Simulation summary

| formula | space group | system | method | result |
|---|---|---|---|---|
| bismuth iron oxide (Bi3FeO7) | C2221, no. 20 | - | r2SCAN | magnetic moment 0.0 Bohr magnetons per atom |
| yttrium nickel gallium silicide (Y2Ni4GaSi3) | P-4m2, no. 115 | (112) surface plane, no spin | r2SCAN | E_surf 1.6 J m-2 |